Relaxed structures from a DFT study of S on O's site near the interface of amorphous HfO2 on monolayer WS2

They can include metastable forms and reference structures, such as a clean host or a free molecule. Learned potentials proposed many of the starting structures, and made any amorphous part.

A periodic cell (H16Hf92O191S65W32, charge +2), relaxed in HSE06+D3(BJ):
396
Lattice="12.6809 10.9819 0 -12.6808 10.9819 0 0 0 19.6542" pbc="T T T"
S 1.149 1.166 1.488
S -3.572 3.914 1.522
S -0.411 3.916 1.507
S 2.744 3.911 1.513
S -5.163 6.662 1.511
S -1.988 6.665 1.512
S 1.177 6.669 1.516
S 4.326 6.674 1.54
S 7.517 6.668 1.539
S -9.924 9.39 1.48
S -6.749 9.393 1.517
S -0.395 9.42 1.524
S 2.768 9.416 1.538
S -8.345 12.145 1.475
S 1.176 12.144 1.545
S 4.336 12.143 1.538
S 7.508 12.146 1.526
S -5.157 12.152 1.504
S 10.678 12.154 1.544
S -6.753 14.896 1.502
S -3.565 14.895 1.536
S -0.404 14.886 1.532
S 2.748 14.877 1.538
S 5.92 14.889 1.512
S -1.997 17.634 1.522
S 1.17 17.627 1.507
S 4.324 17.635 1.522
S -0.417 20.389 1.499
S -3.574 9.418 1.559
S 5.924 9.401 1.559
S 9.087 9.414 1.569
S -1.978 12.156 1.562
W -9.941 11.225 3.019
W -6.76 11.232 3.043
W -8.344 13.971 3.042
W 1.174 19.465 3.042
W -1.988 3.015 3.076
W 1.17 2.989 3.06
W -0.403 5.747 3.06
W 2.752 5.738 3.068
W 5.922 5.738 3.065
W -3.58 5.751 3.061
W -8.343 8.489 3.055
W -5.178 8.482 3.071
W -1.975 8.486 3.068
W 1.181 8.488 3.076
W 4.34 8.492 3.1
W 7.498 8.483 3.103
W -3.589 11.247 3.084
W -0.397 11.227 3.102
W 2.757 11.236 3.102
W 5.924 11.236 3.093
W 9.088 11.249 3.092
W 12.274 11.226 3.064
W -5.172 13.979 3.059
W -1.986 13.994 3.098
W 1.175 13.974 3.099
W 4.344 13.979 3.081
W 7.511 13.986 3.062
W -3.584 16.726 3.081
W -0.405 16.725 3.071
W 2.754 16.72 3.068
W 5.929 16.726 3.056
W -1.981 19.465 3.067
S 1.174 1.15 4.595
S -3.585 3.928 4.616
S -0.395 3.929 4.611
S 2.765 3.9 4.609
S 4.341 6.639 4.622
S 7.5 6.642 4.637
S -5.17 6.657 4.609
S -1.993 6.654 4.612
S 1.18 6.651 4.622
S -9.929 9.407 4.591
S -6.764 9.409 4.615
S -3.584 9.386 4.6
S -0.397 9.384 4.622
S 2.753 9.397 4.648
S 9.108 9.388 4.611
S -8.372 12.124 4.556
S -5.193 12.152 4.611
S -2.004 12.155 4.642
S 4.345 12.157 4.644
S 7.502 12.171 4.635
S 10.689 12.162 4.623
S -6.767 14.884 4.602
S -3.596 14.896 4.63
S -0.4 14.919 4.637
S 2.77 14.904 4.635
S 5.934 14.907 4.613
S -1.994 17.639 4.618
S 1.184 17.649 4.613
S 4.346 17.642 4.606
S -0.39 20.375 4.597
S 5.922 9.407 4.659
S 1.173 12.145 4.653
H -3.677 10.108 6.69
H 9.016 10.118 6.668
H -1.394 18.393 6.949
H -1.309 7.423 6.991
O 2.298 1.995 7.16
H -3.699 3.447 7.151
O 2.498 13.056 7.246
H -3.513 14.387 7.154
O -0.674 10.643 7.266
O 11.94 10.704 7.27
O -0.629 2.606 7.357
O -0.457 7.521 7.423
O -3.466 10.739 7.383
O 9.174 10.775 7.351
S -7.461 12.833 7.413
O -0.612 13.573 7.37
H 6.295 16.404 7.394
O -0.534 18.519 7.361
O -5.916 6.26 7.527
Hf -1.862 12.115 7.524
Hf 10.733 12.198 7.523
O 3.481 6.797 7.582
H -6.23 16.282 7.618
O 1.715 4.855 7.706
O 1.636 15.794 7.652
O 3.656 17.673 7.689
O -7.278 14.468 7.827
O 5.348 14.915 7.843
O -10.775 9.806 7.916
O 4.33 9.857 7.863
O -8.301 10.038 7.933
O 8.937 13.863 7.935
O 5.963 6.007 8.044
O 1.947 9.834 8.046
O -3.583 13.863 7.965
Hf 1.047 2.971 8.31
Hf 3.767 4.956 8.278
Hf -9.791 11.536 8.338
O 5.208 12.139 8.286
Hf 3.62 15.764 8.336
O -1.656 16.086 8.326
Hf 3.12 11.562 8.35
Hf 1.061 13.879 8.357
Hf -0.074 20.283 8.405
O -1.474 4.96 8.461
O -5 8.844 8.496
O 7.537 8.978 8.497
Hf 0.034 9.309 8.493
Hf 0.217 5.913 8.649
Hf -9.428 8.306 8.623
Hf 0.146 16.855 8.586
Hf 3.276 8.309 8.731
Hf 6.612 13.618 8.67
Hf -6.597 9.956 8.918
Hf 5.988 10.259 8.886
Hf -5.586 13.56 8.885
O 1.325 18.566 9.057
O 1.32 7.61 9.172
O -5.241 11.539 9.217
O 1.087 1.238 9.335
Hf -5.384 6.858 9.277
O 7.528 11.686 9.257
O 1.081 12.155 9.341
O -3.438 6.438 9.409
Hf 7.132 7.079 9.374
Hf -3.514 10.005 9.43
Hf 9.087 10.101 9.4
O -2.179 11.667 9.433
O 10.467 11.746 9.426
O -3.609 17.511 9.407
O -1.959 19.883 9.404
O 3.116 3.329 9.457
O -7.306 8.076 9.527
O -1.907 8.84 9.463
Hf -2.992 4.408 9.649
O -5.151 4.544 9.602
O 2.975 14.251 9.623
O -5.138 15.486 9.602
Hf -2.99 15.503 9.623
O 5.297 8.153 9.65
O 0.522 15.276 9.891
O 0.818 4.29 10.08
O 3.661 5.721 10.112
O 3.773 16.556 10.217
O -9.493 11.238 10.329
O 0.485 20.764 10.328
O 0.485 9.751 10.437
O 3.202 11.196 10.352
O -0.452 6.57 10.508
O -6.7 13.534 10.523
O 6.022 13.592 10.537
O -0.44 17.602 10.455
O -1.461 3.232 10.615
O -9.56 8.36 10.716
O -1.622 14.243 10.654
O -6.87 10.517 10.778
O 5.823 10.642 10.816
O -4.197 13.512 10.752
O 3.088 8.33 10.889
O -4.174 8.529 10.894
O 8.448 8.593 10.861
Hf -2.442 18.417 10.942
Hf -2.419 7.364 10.999
O 8.625 13.708 10.977
O -6.163 6.262 11.15
O 6.517 6.31 11.161
Hf -11.492 11.576 11.222
Hf 1.209 11.554 11.235
Hf 0.898 19.007 11.184
Hf 2.786 4.086 11.315
Hf -8.029 7.035 11.316
Hf 0.91 7.971 11.284
O -3.84 10.931 11.31
O 8.913 10.977 11.319
Hf -2.373 12.553 11.285
Hf 10.353 12.594 11.319
O -2.397 5.354 11.428
Hf 4.596 6.972 11.447
Hf 7.149 12.097 11.447
O -2.383 16.427 11.367
Hf -5.645 12.023 11.505
Hf 3.026 14.998 11.516
Hf -5.899 15.192 11.597
Hf 6.901 15.193 11.614
Hf -0.449 4.734 11.708
Hf -0.442 15.718 11.672
Hf 4.069 10.233 11.895
Hf -8.623 10.26 11.875
O 1.533 5.631 12.011
O 1.565 16.406 11.977
O 1.824 2.372 12.086
O 1.853 13.33 12.145
O -1.008 19.321 12.117
O -0.606 0.808 12.203
O 4.839 4.483 12.194
O -1.014 8.301 12.169
O -0.63 11.812 12.182
O 4.956 15.229 12.349
O 5.273 8.65 12.516
O -7.455 8.655 12.511
O -10.573 10.303 12.493
O 2.124 10.328 12.559
Hf -4.366 9.338 12.798
Hf 8.312 9.361 12.787
O -7.934 11.734 12.909
O -5.778 13.507 13.012
O 6.944 13.463 13.049
O -4.478 15.719 13.002
O -3.351 18.446 12.987
O 1.581 18.919 13.016
O -4.435 4.736 13.084
O -3.349 7.451 13.052
O 1.531 7.981 13.135
O 4.604 11.659 13.083
O 3.81 17.556 13.123
O 7.19 10.936 13.198
O -2.884 12.761 13.237
O 3.792 6.663 13.311
O -5.466 10.934 13.265
O 9.86 12.751 13.294
O -0.308 3.649 13.406
O -0.321 14.622 13.386
O -2.678 9.903 13.53
O 10.008 9.892 13.533
O 2.789 4.131 13.642
O -0.441 17.191 13.623
O -0.46 6.219 13.726
O 2.85 15.067 13.728
Hf 1.85 17.11 13.99
Hf 1.801 6.157 14.068
Hf -1.578 8.031 14.11
Hf -1.472 11.442 14.133
Hf -1.578 18.992 14.07
Hf 1.39 2.68 14.171
O -6.603 6.009 14.222
O 6.052 6.063 14.222
Hf 11.227 11.415 14.153
Hf 1.387 13.642 14.184
Hf -4.1 14.089 14.284
Hf 8.6 14.062 14.323
Hf -7.624 7.783 14.359
Hf 5.127 7.908 14.408
O -5.466 8.372 14.416
O 7.269 8.386 14.421
Hf -4.58 17.341 14.397
Hf 1.657 20.491 14.394
Hf 4.622 4.612 14.459
Hf -4.573 6.351 14.45
Hf 1.645 9.539 14.46
Hf 5.956 11.921 14.477
Hf -6.737 11.967 14.488
Hf 4.706 15.504 14.492
O -0.374 20.639 14.533
O -0.394 9.707 14.555
O -10.895 11.594 14.667
O 1.77 11.603 14.733
O -9.065 9.176 14.826
O 3.589 9.156 14.919
O -7.871 13.586 15.101
O -2.635 17.222 15.121
O -2.631 6.256 15.201
O 4.852 13.536 15.18
Hf -1.056 15.834 15.164
Hf -1.076 4.86 15.254
O 1.001 15.618 15.334
O -0.176 1.811 15.362
O 0.973 4.619 15.37
O -0.193 12.821 15.36
O -2.444 14.33 15.43
O 1.413 18.582 15.362
O -2.431 3.331 15.486
O 1.349 7.616 15.457
O -5.125 12.865 15.524
O -4.822 15.598 15.499
O 3.521 16.924 15.473
O -4.809 4.597 15.557
O 3.395 5.82 15.576
O 5.773 10.292 15.635
O 7.577 12.838 15.562
O -6.953 10.397 15.678
O -2.458 11.618 15.804
O 10.238 11.585 15.821
O -2.665 8.777 15.889
O 10.018 8.768 15.878
O 2.319 2.672 16.121
O 2.317 13.651 16.149
O -7.395 7.893 16.379
O 5.289 7.858 16.444
O -0.647 17.609 16.384
O -4.791 7.015 16.515
O 7.91 7.006 16.486
O -0.658 6.562 16.552
Hf -5.574 8.976 16.605
O -10.986 9.736 16.629
O -7.353 15.566 16.596
O 5.331 15.559 16.626
Hf 7.125 8.967 16.658
O 1.681 9.746 16.716
Hf -11.337 11.77 16.72
Hf 1.331 11.782 16.767
Hf -8.741 9.588 16.85
Hf 3.923 9.562 16.921
Hf -1.415 13.152 17.041
Hf -1.391 2.136 17.063
O -4.556 10.608 17.118
Hf -8.397 13.53 17.091
Hf 4.283 13.506 17.137
O -0.811 15.147 17.148
Hf -2.456 18.151 17.114
O -0.797 4.115 17.212
Hf -2.47 7.197 17.168
O 8.137 10.597 17.169
Hf 0.876 18.778 17.238
Hf 1.282 4.047 17.335
Hf 0.864 7.784 17.331
Hf 10.317 10.239 17.35
Hf -2.378 10.269 17.344
O -9.29 11.589 17.294
O 3.387 11.586 17.344
Hf 1.271 15.043 17.313
Hf -5.432 16.126 17.329
Hf -5.434 5.142 17.37
O -0.579 11.201 17.423
O 12.125 11.161 17.422
Hf 3.843 6.041 17.515
Hf -4.889 12.612 17.499
Hf 7.804 12.611 17.532
Hf 3.847 17.048 17.467
O 1.673 16.984 17.848
O 3.105 18.97 17.804
O 1.683 5.975 17.926
O 3.098 7.973 17.866
O -6.833 12.625 17.9
O 5.853 12.587 17.93
O -1.022 19.484 17.946
O 0.624 2.258 18.026
O -1.039 8.551 17.97
O 0.581 13.284 18.035
O 3.308 4.048 18.087
O -6.991 9.563 18.143
O -4.805 14.49 18.122
O 3.293 15.066 18.066
O 9.015 8.581 18.249
O 5.693 9.607 18.163
O -2.902 12.334 18.187
O 9.797 12.326 18.201
O 7.84 14.484 18.184
O -3.468 16.703 18.235
O -3.476 5.723 18.262
O -3.685 8.622 18.258
H 5.848 10.52 18.447
O -6.973 6.165 18.532
H -6.824 10.454 18.476
O 5.73 6.096 18.556
H -3.103 15.918 18.648
H -3.096 4.948 18.681
H -6.803 6.92 19.099
H 5.911 6.773 19.21
H 8.931 8.518 19.203
H -3.784 8.594 19.213

A periodic cell (H16Hf92O191S65W32, charge +1, net moment 1 μB), relaxed in HSE06+D3(BJ):
396
Lattice="12.6809 10.9819 0 -12.6808 10.9819 0 0 0 19.6542" pbc="T T T"
S 1.469 1.346 1.528
S -3.28 4.075 1.513
S -0.102 4.08 1.52
S -4.887 6.831 1.498
S -1.691 6.818 1.482
S 1.485 6.831 1.519
S 7.791 6.845 1.507
S -9.62 9.592 1.522
S -6.465 9.583 1.518
S -3.275 9.587 1.487
S -0.085 9.586 1.48
S 3.073 9.596 1.53
S 9.397 9.601 1.528
S -8.059 12.336 1.522
S -4.885 12.329 1.47
S -1.675 12.336 1.497
S 1.487 12.331 1.521
S 4.629 12.336 1.545
S 7.79 12.328 1.518
S 10.986 12.331 1.536
S -6.478 15.082 1.51
S -3.273 15.07 1.491
S -0.092 15.071 1.509
S 6.207 15.073 1.528
S -1.691 17.814 1.489
S 1.483 17.818 1.522
S -0.097 20.573 1.5
S 3.05 4.092 1.552
S 4.617 6.859 1.565
S 6.213 9.594 1.551
S 3.058 15.074 1.558
S 4.616 17.832 1.558
W -3.291 5.923 3.038
W -4.867 8.666 3.041
W -1.684 8.663 3.014
W -3.284 11.415 3.013
W -4.871 14.162 3.025
W -3.291 16.905 3.035
W -1.683 19.644 3.04
W -0.113 0.422 3.076
W -1.696 3.184 3.077
W 1.468 3.171 3.093
W -6.458 5.928 3.074
W -0.11 5.92 3.056
W 3.05 5.922 3.098
W 6.222 5.925 3.073
W -8.04 8.678 3.083
W 1.477 8.665 3.057
W 4.638 8.678 3.104
W 7.803 8.665 3.07
W -9.633 11.413 3.081
W -6.453 11.416 3.051
W -0.106 11.403 3.05
W 3.049 11.417 3.093
W 6.216 11.42 3.093
W 9.383 11.424 3.068
W -8.038 14.161 3.083
W -1.691 14.166 3.051
W 1.469 14.154 3.089
W 4.639 14.162 3.1
W 7.804 14.164 3.061
W -0.11 16.903 3.056
W 3.05 16.907 3.099
W 1.475 19.648 3.065
S 1.454 1.332 4.627
S -3.291 4.109 4.61
S -0.118 4.109 4.625
S 3.062 4.088 4.648
S -1.714 6.844 4.572
S 1.459 6.844 4.625
S 4.648 6.835 4.643
S 7.821 6.832 4.609
S -4.858 6.85 4.6
S -9.63 9.58 4.63
S -6.432 9.587 4.611
S -3.266 9.575 4.559
S -0.115 9.565 4.579
S 3.037 9.58 4.638
S 6.236 9.585 4.648
S 9.409 9.563 4.582
S -8.03 12.322 4.615
S -4.846 12.334 4.56
S -1.722 12.319 4.583
S 1.442 12.314 4.623
S 7.804 12.345 4.626
S 10.961 12.327 4.622
S -6.433 15.071 4.611
S -3.291 15.075 4.588
S -0.124 15.084 4.615
S 6.237 15.086 4.628
S -1.715 17.811 4.579
S 1.458 17.824 4.63
S 4.65 17.829 4.636
S -0.109 20.544 4.603
S 4.633 12.331 4.651
S 3.053 15.076 4.653
H 9.032 10.122 6.708
H -1.409 7.442 6.954
H -4.428 10.954 6.98
H -1.492 18.273 7.014
S -6.667 11.923 7.13
H -3.705 3.409 7.178
H -3.581 14.477 7.188
O -0.789 10.619 7.259
O 11.832 10.622 7.311
O -3.54 10.793 7.317
O -10.21 12.916 7.327
O 2.483 13.034 7.261
O -0.623 2.559 7.378
H 6.275 5.545 7.4
O -0.549 7.503 7.378
O 9.11 10.804 7.38
O -0.646 13.555 7.355
H 6.268 16.369 7.362
O -0.629 18.422 7.41
O -5.953 6.229 7.496
Hf -1.932 12.128 7.519
O 1.594 4.752 7.648
O 6.753 6.368 7.562
Hf 10.704 12.179 7.584
O 1.569 15.728 7.643
O 3.621 17.561 7.614
O 3.631 6.614 7.676
O 4.288 9.798 7.844
O 5.312 14.844 7.803
O -10.937 9.601 7.866
O 8.912 13.81 7.949
O -7.318 14.91 7.9
O -8.519 9.848 8.043
O 1.895 9.775 7.977
O -3.726 13.912 7.961
Hf 3.599 4.745 8.348
Hf 3.078 11.504 8.341
O 5.155 12.075 8.286
Hf 3.573 15.672 8.283
Hf 1.035 2.882 8.385
O -1.687 4.984 8.361
Hf -0.025 9.265 8.429
Hf -9.996 11.292 8.363
Hf 1.018 13.826 8.36
O -1.689 15.964 8.368
Hf -0.2 20.185 8.446
O -5.104 8.868 8.509
O 7.542 8.983 8.53
Hf 0.078 5.821 8.587
Hf 0.087 16.766 8.615
Hf 3.236 8.228 8.652
Hf 6.561 13.567 8.685
Hf -5.877 13.811 8.689
Hf 3.179 19.104 8.655
Hf -6.709 9.998 8.855
Hf 5.95 10.202 8.876
O 1.277 7.513 9.079
O 1.262 18.435 9.112
Hf -5.494 6.883 9.248
O -5.293 11.613 9.207
O 0.924 1.073 9.309
Hf 7.203 7.035 9.317
O 7.464 11.659 9.287
O 1.027 12.085 9.309
O -3.56 6.435 9.436
O -1.98 8.838 9.419
Hf -3.577 10.022 9.383
Hf 9.04 10.083 9.449
O -2.214 11.674 9.425
O -7.388 7.995 9.536
O 10.422 11.713 9.477
O -3.546 17.464 9.465
O -2.034 19.84 9.461
O 2.913 3.241 9.627
Hf -3.085 4.406 9.632
O 5.283 8.086 9.597
O 2.951 14.187 9.613
O -5.192 15.544 9.611
O 7.45 15.45 9.585
Hf -3.055 15.432 9.668
O 0.526 4.253 9.92
O 0.552 15.22 9.942
O 3.701 5.549 10.224
O 3.676 16.543 10.156
O -9.614 11.185 10.331
O 3.146 11.171 10.343
O 0.438 9.697 10.379
O -6.743 13.564 10.448
O 0.434 20.659 10.355
O -0.506 6.546 10.463
O 5.925 13.547 10.544
O -0.529 17.531 10.483
O -1.608 3.198 10.625
O -1.607 14.197 10.639
O -6.996 10.584 10.716
O 3.035 8.303 10.77
O 5.763 10.566 10.809
O 3.051 19.26 10.767
O -4.217 8.551 10.879
O 8.41 8.55 10.904
O -4.188 13.624 10.875
Hf -2.48 7.357 10.966
O 8.506 13.651 11.028
Hf -2.495 18.351 11.01
O -6.201 6.223 11.135
O 6.456 6.24 11.154
Hf 0.865 7.933 11.205
Hf -11.588 11.507 11.247
Hf 1.145 11.513 11.209
Hf 0.854 18.906 11.219
Hf 4.59 7.013 11.332
O -3.872 10.947 11.262
Hf -2.416 12.543 11.293
Hf 4.598 17.925 11.338
O -2.447 5.35 11.405
O 8.824 10.946 11.356
Hf -5.656 12.042 11.373
Hf 10.25 12.565 11.36
O -2.441 16.344 11.446
Hf 2.921 4.003 11.5
Hf 7.046 12.058 11.471
Hf 2.917 14.983 11.473
Hf -5.884 15.156 11.609
Hf 6.828 15.153 11.598
Hf -0.514 4.679 11.668
Hf -0.5 15.668 11.691
Hf -8.7 10.193 11.852
Hf 4.013 10.222 11.897
O 1.484 5.434 11.991
O 1.501 16.432 11.986
O 1.746 2.305 12.119
O -1.049 8.262 12.143
O 1.779 13.291 12.121
O -0.696 0.76 12.228
O -0.676 11.761 12.178
O -1.051 19.258 12.169
O -7.816 15.188 12.334
O 4.86 15.279 12.295
O -7.489 8.616 12.472
O 5.176 8.62 12.539
O -10.656 10.245 12.504
O 2.055 10.265 12.52
Hf -4.424 9.315 12.769
Hf 8.232 9.313 12.813
O -3.405 7.417 13.02
O -8.152 11.633 13.006
O 4.558 11.661 13.048
O -5.813 13.413 12.996
O -4.516 15.666 13.05
O -3.42 18.396 13.035
O -4.503 4.698 13.071
O 1.518 7.898 13.057
O -5.597 10.875 13.127
O 6.839 13.443 13.072
O 1.514 18.874 13.063
O 3.748 6.528 13.16
O 7.113 10.896 13.227
O 3.759 17.548 13.188
O -2.906 12.708 13.262
O 9.778 12.699 13.335
O -0.396 3.599 13.402
O -0.373 14.575 13.401
O -2.736 9.868 13.509
O 9.933 9.838 13.559
O 2.754 4.039 13.713
O -0.498 6.172 13.696
O 2.777 15.027 13.699
O -0.5 17.144 13.674
Hf 1.761 6.088 14.018
Hf 1.782 17.068 14.024
Hf -1.633 7.972 14.075
Hf -1.515 11.384 14.131
Hf -1.64 18.942 14.106
Hf 1.3 2.611 14.177
O -6.668 5.997 14.227
O 6.009 5.963 14.222
Hf 11.147 11.357 14.182
Hf 1.332 13.594 14.175
Hf -7.643 7.805 14.344
Hf -4.152 14.014 14.294
Hf 8.522 14.028 14.326
Hf -4.628 6.314 14.425
Hf 4.996 7.746 14.376
O -5.497 8.343 14.399
O 7.158 8.326 14.425
Hf 1.593 9.469 14.414
Hf -6.798 11.886 14.423
Hf -4.641 17.285 14.43
Hf 1.587 20.44 14.415
Hf 4.614 4.493 14.478
O -0.441 9.635 14.53
Hf 5.884 11.903 14.492
Hf 4.63 15.494 14.478
O -0.448 20.588 14.576
O -10.995 11.533 14.689
O 1.717 11.541 14.702
O -9.137 9.12 14.849
O 3.542 9.106 14.875
O -7.905 13.493 15.137
Hf -1.127 4.802 15.22
O -2.683 6.204 15.165
O 4.774 13.518 15.164
Hf -1.122 15.782 15.194
O -2.695 17.173 15.162
O 0.933 15.558 15.35
O -0.259 1.77 15.378
O 0.929 4.572 15.358
O 1.309 7.557 15.4
O -0.241 12.759 15.358
O -2.5 14.268 15.45
O 1.345 18.531 15.403
O -2.507 3.294 15.493
O -4.877 4.565 15.54
O 3.425 5.874 15.495
O -5.179 12.784 15.519
O -4.875 15.527 15.527
O 3.406 16.805 15.514
O -6.979 10.309 15.635
O 7.507 12.798 15.572
O 5.687 10.323 15.704
O -2.503 11.55 15.806
O -2.716 8.729 15.878
O 9.933 8.722 15.913
O 10.16 11.538 15.851
O 2.248 2.6 16.13
O 2.256 13.595 16.14
O -7.453 7.835 16.377
O 5.226 7.821 16.4
O -0.709 17.545 16.437
O -0.705 6.522 16.501
O -4.839 6.969 16.496
O 7.834 6.95 16.5
Hf -5.627 8.926 16.608
Hf 7.048 8.916 16.627
O -7.413 15.502 16.603
O 5.278 15.519 16.623
O -11.047 9.681 16.665
O 1.633 9.688 16.67
Hf -11.411 11.713 16.741
Hf 1.278 11.722 16.742
Hf -8.806 9.516 16.865
Hf 3.877 9.526 16.883
Hf -1.465 13.086 17.045
Hf -1.469 2.095 17.075
Hf -2.514 7.142 17.137
O -4.606 10.546 17.138
Hf -8.457 13.444 17.104
Hf 4.223 13.465 17.128
Hf -2.52 18.109 17.144
O -0.857 4.076 17.195
O 8.06 10.538 17.193
O -0.868 15.08 17.171
Hf 1.217 3.988 17.326
Hf 0.818 7.735 17.28
Hf -2.426 10.207 17.35
O -9.351 11.525 17.311
O 3.33 11.536 17.331
Hf 1.212 14.984 17.32
Hf -5.491 16.063 17.346
Hf 0.813 18.72 17.275
Hf -5.481 5.098 17.359
Hf 10.241 10.196 17.393
O -0.623 11.134 17.419
O 12.054 11.116 17.436
Hf 3.787 5.999 17.473
Hf -4.942 12.553 17.495
Hf 7.737 12.557 17.542
Hf 3.789 16.979 17.477
O 3.043 7.924 17.829
O 3.053 18.906 17.825
O 1.632 5.927 17.876
O -6.883 12.556 17.915
O 5.792 12.584 17.948
O 1.612 16.92 17.882
O 0.547 2.212 18.04
O -1.079 8.489 17.951
O 0.533 13.214 18.029
O -1.086 19.445 17.972
O 3.244 4.001 18.057
O -7.052 9.517 18.139
O -4.867 14.427 18.142
O 3.235 15 18.076
O 5.628 9.466 18.178
O -2.95 12.271 18.187
O 9.732 12.262 18.23
O 7.826 14.442 18.157
O -3.521 5.689 18.252
O 8.948 8.526 18.285
O -3.727 8.553 18.258
O -3.534 16.652 18.251
O -7.017 6.099 18.533
O 5.657 6.072 18.535
H -6.886 10.41 18.471
H 5.813 10.335 18.552
H -3.147 4.91 18.671
H -3.165 15.874 18.674
H -6.864 6.834 19.13
H 5.815 6.816 19.119
H -3.825 8.448 19.206
H 8.835 8.384 19.226
